Computed values

ScMnSi (P4/nmm); HISS; magnetic moment 1.29 μB/atom
Pt2Ni(001) surface (I4_1/amd), 11.4 Å slab; GGA-PBEsol; magnetic moment 0.49 μB/atom
YHf2N3, thin film exposing the (11-20) face, ≈10-Å-thick layer with the outermost Y substituted by Er, indices in the ordered crystal's lattice basis; GGA-PBEsol (remark: doubtful); magnetic moment 0.20 μB/atom
MnGeSe4 (P2/m), sheet, 2 layers; DFT-LDA; magnetic moment 0.45 μB/atom